## Al4 Co1 Cu2 Ir1 in Cmm2, +2.25% strain along the [010] axis, no transverse cell relaxation
MACE-MPA-0 (machine-learned potential) results
strain energy: 6.144 meV/atom
stress along the uniaxial loading direction (positive for tension): 6.617 GPa

## orthorhombic ordered InTe<sub>0.5</sub>S<sub>0.5</sub> in Fmmm, No. 69, -0.8% (001) biaxial strain
PET-MAD-S 1.6 (machine-learned potential) results
strain energy: 0.655 meV/atom
avg. in-plane stress (+ = tension): -0.424 GPa